Calculated properties

DFT (r2SCAN) predicts that a Zn atom (bonded to 4 O; 3.83 Å from the defect) at an O vacancy holding one H (charge +1; as H on metal; the missing O was bonded to 1 Ga and 3 Zn; nearest metals Zn at 1.7 Å, Zn at 1.9 Å, Zn at 2.2 Å, Ga at 2.9 Å and Zn at 2.9 Å) in amorphous In-Ga-Zn oxide (In:Ga:Zn = 1:3:6) (remark: such values missed their lab check; a learned potential made the glass) has a ⁶⁷Zn quadrupolar coupling constant C_Q of 35.8 MHz and a quadrupole asymmetry parameter η of 0.89. LAK on r²SCAN geometries predicts that a Zn atom (bonded to 4 O; 3.01 Å from the defect) at an O vacancy holding one H (charge -1; as H on metal; the missing O was bonded to 2 In, 1 Ga and 1 Zn; nearest metals In at 1.9 Å, Ga at 1.9 Å, Zn at 2.0 Å, In at 2.7 Å and Ga at 3.6 Å) in amorphous InGaZnO4 quenched at 270 K/ps (remark: such values missed their lab check; a learned potential made the glass; it may ionize in a larger cell; metals trap two of the electrons, and in HSE06 such forms are almost never as stable as charge +1) has a ⁶⁷Zn quadrupolar coupling constant C_Q of 24.3 MHz. DFT (r2SCAN) predicts that a Zn atom (bonded to 4 O; 3.94 Å from the defect) at interstitial H (charge -1; as a hydroxyl; nearest metals Zn at 2.5 Å, Zn at 2.6 Å, In at 2.7 Å, In at 2.8 Å and Zn at 2.9 Å) in amorphous InGaZnO_x (In/Ga/Zn molar ratio 1/1/4) (remark: such values missed their lab check; a learned potential made the glass; it may ionize in a larger cell; metals trap two of the electrons, and in HSE06 such forms are almost never as stable as charge +1) has a ⁶⁷Zn quadrupolar coupling constant C_Q of -24.3 MHz and a quadrupole asymmetry parameter η of 0.39. DFT (r2SCAN) gives a Zn atom (bonded to 4 O; 2.39 Å from the defect) at interstitial H (charge -1; as a hydroxyl; nearest metals Zn at 2.4 Å, Zn at 2.5 Å, In at 2.6 Å, Zn at 2.7 Å and In at 2.9 Å) in amorphous In-Zn mixed oxide with a molar In-to-Zn ratio of 1:5 (remark: such values missed their lab check; a learned potential made the glass; it may ionize in a larger cell; metals trap two of the electrons, and in HSE06 such forms are almost never as stable as charge +1) a ⁶⁷Zn quadrupolar coupling constant C_Q of 15.6 MHz and a quadrupole asymmetry parameter η of 0.70. LAK on r²SCAN geometries gives a Zn atom (neighbours O at 1.82, 1.89 and 1.95 Å; nearest metal Zn at 2.68 Å; 3.0 Å from the defect) at an O vacancy (charge +2; the missing O was bonded to 2 In and 2 Zn; nearest metals Zn at 2.0 Å, In at 2.4 Å, In at 2.4 Å, Zn at 3.0 Å and Ga at 3.4 Å) in amorphous InGaZnO_x (In/Ga/Zn molar ratio 1/1/2) (remark: such values missed their lab check; a learned potential made the glass; includes a lasting rearrangement of the glass) a ⁶⁷Zn quadrupolar coupling constant C_Q of 55.2 MHz and a quadrupole asymmetry parameter η of 0.47. HSE06 on r²SCAN geometries predicts that a Zn atom (bonded to 4 O at 1.95 to 2.02 Å) in amorphous InGaZnO_x (In/Ga/Zn molar ratio 1/3/2) (defect-free quenched configuration #5) (remark: such values missed their lab check; a learned potential made the glass) has a ⁶⁷Zn quadrupolar coupling constant C_Q of 24.9 MHz. LAK on r²SCAN geometries predicts that a Zn atom (bonded to 4 O at 1.90 to 2.00 Å) in amorphous In-Zn mixed oxide with a molar In-to-Zn ratio of 1:1 (defect-free quenched configuration #4) (remark: such values missed their lab check; a learned potential made the glass) has a ⁶⁷Zn quadrupolar coupling constant C_Q of -13.6 MHz. LAK on r²SCAN geometries gives a Zn atom (neighbours O at 1.96, 1.99, 2.01 and 2.38 Å; H at 1.66 Å; nearest metal Ga at 2.94 Å; 1.66 Å from the defect) at an O vacancy holding one H (charge -1; as H on metal; the missing O was bonded to 2 In and 2 Zn; nearest metals Zn at 2.0 Å, In at 2.3 Å, In at 2.4 Å, Ga at 2.5 Å and Zn at 2.6 Å) in amorphous InGaZnO_x (In/Ga/Zn molar ratio 3/1/1) (remark: such values missed their lab check; a learned potential made the glass; it may ionize in a larger cell; metals trap two of the electrons, and in HSE06 such forms are almost never as stable as charge +1) a ⁶⁷Zn quadrupolar coupling constant C_Q of 20.8 MHz and a quadrupole asymmetry parameter η of 0.21. HSE06 on r²SCAN geometries predicts that a Zn atom (bonded to 4 O; to 5 O without the defect; 3.91 Å from the defect) at interstitial H (charge +1; as a hydroxyl; nearest metals Zn at 2.5 Å, Zn at 2.6 Å, In at 2.7 Å, In at 3.0 Å and Zn at 3.3 Å) in amorphous In-Ga-Zn oxide (In:Ga:Zn = 5:1:6) (remark: such values missed their lab check; a learned potential made the glass) has a ⁶⁷Zn quadrupolar coupling constant C_Q of 23.3 MHz. DFT (r2SCAN) gives a Zn atom (bonded to 4 O; 3.90 Å from the defect) at an O vacancy holding two H (charge +2; as one H on metal and a hydroxyl; the missing O was bonded to 1 In, 1 Ga and 2 Zn; nearest metals In at 1.8 Å, Zn at 2.0 Å, Zn at 2.2 Å, Ga at 2.4 Å and Zn at 3.6 Å) in amorphous InGaZnO_x (In/Ga/Zn molar ratio 2/1/1) (remark: such values missed their lab check; a learned potential made the glass; the sign means little, as η is near 1) a ⁶⁷Zn quadrupolar coupling constant C_Q of -21.3 MHz and a quadrupole asymmetry parameter η of 0.95. LAK on r²SCAN geometries gives a Zn atom (bonded to 4 O and 1 H; to 5 O without the defect; 1.84 Å from the defect) at an O vacancy holding one H (charge +1; as H on metal; the missing O was bonded to 1 In and 2 Zn; nearest metals Zn at 2.0 Å, Zn at 2.2 Å, In at 2.5 Å, Zn at 3.0 Å and In at 3.1 Å) in amorphous InGaZnO_x (In/Ga/Zn molar ratio 2/1/3) (remark: such values missed their lab check; a learned potential made the glass; the sign means little, as η is near 1) a ⁶⁷Zn quadrupolar coupling constant C_Q of 22.9 MHz. DFT (r2SCAN) gives a Zn atom (bonded to 4 O; 3.56 Å from the defect) at an O vacancy holding two H (charge +2; as one H on metal and a hydroxyl; the missing O was bonded to 3 In and 1 Zn; nearest metals Zn at 2.1 Å, In at 2.1 Å, In at 2.2 Å, In at 2.7 Å and Zn at 2.8 Å) in amorphous In-Zn mixed oxide with a molar In-to-Zn ratio of 1:3 (remark: such values missed their lab check; a learned potential made the glass) a ⁶⁷Zn quadrupolar coupling constant C_Q of 20.3 MHz and a quadrupole asymmetry parameter η of 0.68. HSE06 on r²SCAN geometries gives a Zn atom (bonded to 4 O; 3.96 Å from the defect) at an O vacancy (charge +2; the missing O was bonded to 1 In and 3 Zn; nearest metals Zn at 2.0 Å, Zn at 2.0 Å, Zn at 2.3 Å, In at 2.7 Å and In at 3.3 Å) in amorphous In-Zn mixed oxide with a molar In-to-Zn ratio of 2:1 (remark: such values missed their lab check; a learned potential made the glass) a ⁶⁷Zn quadrupolar coupling constant C_Q of -23.2 MHz. LAK on r²SCAN geometries gives a Zn atom (bonded to 5 O at 1.93 to 2.26 Å) in amorphous InGaZnO_x (In/Ga/Zn molar ratio 3/1/2) (defect-free quenched configuration #6) (remark: such values missed their lab check; a learned potential made the glass) a ⁶⁷Zn quadrupolar coupling constant C_Q of 14.5 MHz. r²SCAN with semicore states gives a Zn atom (bonded to 4 O at 1.91 to 2.03 Å) in amorphous In-Ga-Zn oxide (In:Ga:Zn = 2:2:1) (defect-free, quenched sample 4) (remark: such values missed their lab check; a learned potential made the glass) a ⁶⁷Zn quadrupolar coupling constant C_Q of -21.6 MHz. HSE06 on r²SCAN geometries gives a Zn atom (bonded to 4 O; 2.39 Å from the defect) at interstitial H (charge -1; as a hydroxyl; nearest metals Zn at 2.4 Å, Zn at 2.4 Å, Zn at 2.6 Å, Zn at 2.6 Å and Zn at 2.7 Å) in amorphous Ga-Zn mixed oxide with a molar Ga-to-Zn ratio of 1:5 (remark: such values missed their lab check; a learned potential made the glass; metals trap two of the electrons, and in HSE06 such forms are almost never as stable as charge +1; includes a lasting rearrangement of the glass) a ⁶⁷Zn quadrupolar coupling constant C_Q of -15.0 MHz.